Be3CdSe2Te2 [Fmm2] | PBEsol | effective mass of electrons 0.33 mₑ
Ca4AsSeSCl [I-4m2] | r2SCAN+D3(BJ) (remark: doubtful) | mh* (harmonic average over directions) 0.569 mₑ
SbOCl2Br [C2/m] | DD-RSH-CAM | calculated minimum direct band gap 3.263 eV
ordered YGa0.5Al0.5 [P4/mmm] | PBEsol | direction-averaged ρλ 21.17 10⁻¹⁶ Ω m² | basal-plane ρλ 21.15 10⁻¹⁶ Ω m² | ρλ along the c-axis 21.21 10⁻¹⁶ Ω m² | Hill-averaged Poisson ratio 0.285 | longitudinal acoustic velocity (polycrystalline average) 4.796 km s⁻¹ | aggregate shear-wave velocity VS 2.629 km s⁻¹